compound & symmetry & case & functional & remark & theoretical E_gap [eV] & measured \\
\hline
Cs₂K₂CdAs₂ & R3̄m & - & mBEEF & - & 1.09 & - \\
BiGaSnTe & R3m & sheet, 2 layers & OFR2 & doubtful: the gap is so narrow that the bands may be crossed or inverted & 0.04 & - \\
(100) Cr₂NiB₂ surface & Immm & 10.6 Å thick film & HISS & - & 0.00 & - \\
LaScO2 & C2/m & - & HSE06 & - & 0.00 & - \\
SrAuBiSe3 & P21/m & (010) surface, 12.2 Å film & LDA & - & 1.10 & - \\
Hg₂Zn₃CdS₂Se₄ & P1 & - & HSE06 & - & 1.34 & - \\
(112̄0) LaNiCu₂ surface & R3m & 6.2 Å thick film & HSE06 & - & 0.00 & - \\
Li4BaBi2 & R-3m & (10-11) surface, 12.4 Å film & r²SCAN+D3(BJ) & - & 1.08 & - \\
(100) Cs₂NiCl₅ surface & I4mm & 10.8 Å thick film & HSE06 & - & 1.75 & - \\
(110) YZrZn₂ surface & P4/mmm & 9.6 Å thick film & HISS & - & 0.00 & - \\
ScZr2Fe & Pnma & (100) surface, 9.4 Å film & HSE06 & - & 0.00 & - \\
(100) ordered Ga₀.₆Al₀.₄Sb surface & C2 & 4.8 Å thick film & HISS & - & 0.19 & Ga0.6Al0.4Sb (alloy, F-43m): band gap = 1.16 eV (300 K, cast ingot, p-type 8.6e17 to 2.8e18 cm-3, optical) \\
HfAu5 & C2/m & (100) surface, 13.2 Å film & HSE06 & - & 0.00 & - \\
(100) InAl₂P₂Sb surface & I4̄m2 & 8.2 Å thick film & mBEEF & - & 1.26 & - \\
Zr₃GeO₈ & P4̄3m & - & HSE06 & - & 5.75 & - \\
ScAlCl6 & R3 & - & HSE06 & - & 5.26 & - \\
Li₃YAs₂ & P3̄m1 & - & r2SCAN & - & 0.48 & - \\
(001) MoAl₂ surface & Cmcm & 7.3 Å thick film & r²SCAN+D3(BJ) & - & 0.00 & bulk MoAl2 (phase not stated): band gap = 0 eV (metallic, no gap) \\
Y₆GaTe₅ & C2/m & - & PBEsol & - & 0.00 & - \\
SrTe₃ & P4̄2₁m & - & HSE06 & - & 1.15 & - \\
(001) Rh₂Si surface & Pnma & 11.1 Å thick film & HSEsol & - & 0.00 & - \\
ordered Hf₀.₅Zr₀.₅SeTe & Pm & - & LDA & - & 0.00 & - \\
TaMn₂Si & Fm3̄m & - & HISS & - & 0.00 & - \\
(101) Ca₄Mg surface & I4/m & 11.1 Å thick film & PBEsol+D3(BJ) & - & 0.00 & - \\
Sc8Fe2In3Ga3 & I4/mmm & - & r²SCAN+rVV10 & - & 0.00 & - \\
(112̄0) SrAuAs surface & P6₃/mmc & 4.5 Å thick film & HSE06 & - & 1.28 & - \\
Y₃Rh₂Au₃ & - & (10-10) film, around 12 Å in thickness, indices relative to the ordered structure's axes, outermost Rh exchanged for Pd & HSE06 & - & 0.00 & - \\
SrPd₂Sb₂ & - & (100) film, about 14 Å thick, with nickel in place of the outermost palladium & HISS & - & 0.00 & - \\
(100) Hf₂N₂O surface & C2/m & 11.1 Å thick film & r2SCAN & - & 2.24 & - \\
PdSe6I2 & P-1 & sheet, 3 layers & LDA & - & 0.80 & - \\
Sc₂BiSbO₈ & Cmmm & - & HSE06 & - & 2.34 & - \\
Ru₂RhAl₃ & P3̄m1 & - & HSE06 & - & 0.00 & - \\